{"formula": "LiBa2AsTe", "sg": "P6_3/mmc, No. 194", "xc": "r2SCAN+rVV10", "magnetization M [μB/atom]": 0.0}
{"formula": "CuS", "sg": "Pa-3, No. 205", "xc": "DFT (PBE)", "magnetization M [μB/atom]": 0.0}
{"formula": "Sb6O13", "sg": "C2, No. 5", "xc": "DFT (r2SCAN)", "magnetization M [μB/atom]": 0.0}
{"formula": "Fe2NiBe3", "sg": "R-3m, No. 166", "xc": "DFT (r2SCAN)", "magnetization M [μB/atom]": 0.8}
{"formula": "Cs2CrBr2Cl2", "sg": "Cmce, No. 64", "xc": "DFT (PBE)", "magnetization M [μB/atom]": 0.6}
{"formula": "gittinsite (CaZrSi2O7)", "xc": "hybrid DFT (HSE06)", "magnetization M [μB/atom]": 0.0}
{"formula": "Ni3Sb4O6F6", "sg": "I-43m, No. 217", "xc": "DFT (PBE)", "magnetization M [μB/atom]": 0.0}
{"formula": "CaBe(CO3)F2", "sg": "Pma2, No. 28", "xc": "DFT (r2SCAN)", "magnetization M [μB/atom]": 0.0}
{"formula": "Y2NbSiN5", "sg": "Ima2", "xc": "DFT (r2SCAN)", "magnetization M [μB/atom]": 0.0}
{"formula": "K2Li4S3", "sg": "I4/mmm, No. 139", "xc": "r2SCAN+rVV10", "magnetization M [μB/atom]": 0.0}
{"formula": "Ca2AlOsO6", "sg": "P21/c", "xc": "DFT (r2SCAN)", "magnetization M [μB/atom]": 0.0}
{"formula": "ThB2C2", "sg": "P4/mbm, No. 127", "xc": "DFT (r2SCAN)", "magnetization M [μB/atom]": 0.0}
{"formula": "CuAlS2", "sg": "R3m, No. 160", "xc": "DFT (r2SCAN)", "magnetization M [μB/atom]": 0.0}
{"formula": "Li5InTe4", "sg": "I-42m, No. 121", "xc": "HSEsol", "magnetization M [μB/atom]": 0.0}
{"formula": "TiVMo2C4", "sg": "P-3m1, No. 164", "xc": "DFT (r2SCAN)", "magnetization M [μB/atom]": 0.0}
{"formula": "CaTeO4", "sg": "Pbcn, No. 60", "xc": "DFT (r2SCAN)", "magnetization M [μB/atom]": 0.0}
{"formula": "Zr6Al2O", "sg": "Fm-3m", "xc": "DFT (r2SCAN)", "magnetization M [μB/atom]": 0.0}
{"formula": "LiNiIr2", "sg": "Imm2, No. 44", "xc": "DFT (r2SCAN)", "magnetization M [μB/atom]": 0.0}
{"formula": "K2NiF6", "sg": "Fm-3m, No. 225", "xc": "r2SCAN+rVV10", "magnetization M [μB/atom]": 0.0}
{"formula": "Ca3MgCo2Ni6", "sg": "R3m", "xc": "DFT (r2SCAN)", "magnetization M [μB/atom]": 0.4}
{"formula": "ReTcO4", "sg": "P2/c, No. 13", "xc": "DFT (r2SCAN)", "magnetization M [μB/atom]": 0.0}
{"formula": "K2TaCl7", "sg": "C2/c, No. 15", "xc": "r2SCAN+rVV10", "magnetization M [μB/atom]": 0.0}
{"formula": "BPS3", "sg": "R-3, No. 148", "xc": "r2SCANh", "magnetization M [μB/atom]": 0.0}
{"formula": "CaInBr3", "sg": "Cmcm, No. 63", "xc": "r2SCAN+rVV10", "magnetization M [μB/atom]": 0.0}